First-principles data

| crystal | space group | case | functional | remark | net spin on all the Si atoms [electrons] | net spin on all the Ta atoms [electrons] |
|---|---|---|---|---|---|---|
| diamond cubic Si | Fd-3m | interstitial Ta, charge 0, spin 1/2, about C3v symmetry | PBEsol on HSE06 geometries | sensitive to the k-mesh | 0.81 | 0.19 |